{"compound": "HfTaMoRu", "space_group": "P4mm", "method": "DFT (PBEsol)", "resistivity times mean free path, ρλ (mean over directions) [10⁻¹⁶ Ω m²]": 8.493, "resistivity times mean free path, ρλ (in the basal plane) [10⁻¹⁶ Ω m²]": 7.590, "resistivity times mean free path, ρλ (along c) [10⁻¹⁶ Ω m²]": 11.15, "Poisson's ratio (Hill average)": 0.325, "longitudinal speed of sound in a polycrystal [km/s]": 4.932, "transverse speed of sound in a polycrystal [km/s]": 2.510}
{"compound": "Ca₂OTe", "space_group": "P4/nmm, #129", "method": "r²SCAN-L", "hole mass (harmonic mean over directions) [m_e]": 0.797}
{"compound": "ScZnIn₂", "space_group": "P4/mmm, #123", "method": "WC", "elastic Debye temperature [K]": 323.7}
{"compound": "CuPbAsO₄", "space_group": "P1̄, #2", "system": "-1.5% biaxial strain in the (001) plane", "method": "DFT (r2SCAN)", "remark": "without LO-TO splitting", "highest zone-center phonon frequency [cm⁻¹]": 834}
{"compound": "tetrarooseveltite (bismuth arsenate)", "system": "-1% biaxial strain in the (110) plane", "method": "DFT (r2SCAN)", "energy relative to the unstrained cell [meV/atom]": 1.535, "mean in-plane stress, positive in tension [GPa]": -1.964}
{"compound": "lanthanum tantalate", "space_group": "C2/c, #15", "method": "B1WC", "calculated smallest direct gap [eV]": 5.682}
{"compound": "CaInGeH", "space_group": "P3m1, #156", "method": "PBE0", "volume [Å³ per atom]": 20.3}
{"compound": "Y₃PdAg₂", "space_group": "P3̄m1, #164", "method": "DFT (PBEsol)", "lowest optical phonon at the zone centre (negative if imaginary) [cm⁻¹]": 42.39, "resistivity from phonons at 300 K (in the basal plane) [μΩ cm]": 20.16, "resistivity from phonons at 300 K (along c) [μΩ cm]": 23.04, "electron-phonon coupling constant λ": 0.383, "electrons' mean free path at 300 K [nm]": 6.401}
{"compound": "Mg₃Sc₂Fe", "space_group": "P4/mmm, #123", "method": "DFT (PBEsol)", "density of states within about 0.2 eV of the Fermi level [states/eV per atom]": 0.470}
{"compound": "Au₂AgZn", "space_group": "R3̄m, #166", "method": "DFT (PBEsol)", "density of states within about 0.2 eV of the Fermi level [states/eV per atom]": 0.288, "mean Fermi velocity [10⁵ m/s]": 10.82, "shear modulus (Hill average) [GPa]": 28.05, "Young's modulus (Hill average) [GPa]": 78.96, "elastic constant C11 [GPa]": 180.0, "elastic constant C12 [GPa]": 125.1}
{"compound": "Sr2EuAl", "space_group": "P4mm", "method": "SevenNet-0 (machine-learned potential)", "bulk modulus [GPa]": 17}
{"compound": "Na2SnGeBr6", "space_group": "R3", "method": "PET-MAD-S 1.6 (machine-learned potential)", "remark": "doubtful: the cell's symmetry or starting geometry may have kept it from a lower structure", "lowest optical phonon at the zone centre (negative if imaginary) [cm⁻¹]": -56.35}